hexagonal ZrB$_2$ (P6/mmm, No. 191), AlB$_2$ prototype, [2-1-10] tensile loading, all other stresses zero | PBEsol (remark: the same calculation in r2SCAN missed its lab check; in r2SCAN an instability sets in before the peak) | ideal tensile strength (first peak of the true stress) 63.0 GPa
hexagonal CdSe (P6$_3$mc, No. 186), wurtzite, uniaxial tension along [10-10], all other stress components relaxed | HSE06 on r2SCAN geometries (remark: the same calculation in r2SCAN missed its lab check) | ideal tensile strength (estimated at r2SCAN's peak strain) 7.32 GPa
W (Im-3m, No. 229), ordered alloy with Ge on 1 of 16 W sites, W$_{15}$Ge (Pm-3m), neutral cell, [100] uniaxial tension with lateral and shear stresses relaxed | PBEsol (remark: not checked against measurements; earlier instabilities weren't tested) | ideal tensile strength (first peak of the true stress) 23.7 GPa | engineering tensile strain at the peak stress 12.5 % | change in the ideal tensile strength from the pure host's -20.4 %